First-principles data

r2SCAN+rVV10 predicts that YEr$_{2}$Cs$_{3}$S$_{6}$ (C2/m) has a mean electron effective mass of 0.47 m_e.